| compound | space group | case | method | lattice constant a [Å] | unit cell dimension c [Å] | ⟨d⟩ from the doped site to its 9 NNs [Å] | relative change in volume per atom [%] |
|---|---|---|---|---|---|---|---|
| Hf6FeSe2 | P31m, no. 157 | P_Se, sublattice concentration 1/6 | r²SCAN | 7.461 | 3.450 | 2.791 | -0.657 |